| Formula | System | Functional | Shortest Mn–Al interatomic distance [Å] | Shortest Mn–Ni interatomic distance [Å] | Bader charge on the manganese solute [e] | Dilation normal to the GB plane relative to the clean GB [Å] | Manganese solute magnetic moment [μB] |
|---|---|---|---|---|---|---|---|
| manganese on the Ni sublattice at the Σ3 (111)[1-10] symmetric tilt grain boundary in NiAl with the CsCl structure | 1.76 at/nm² of solute | DFT-r2SCAN | 2.55 | 2.68 | -0.28 | 0.03 | 3.20 |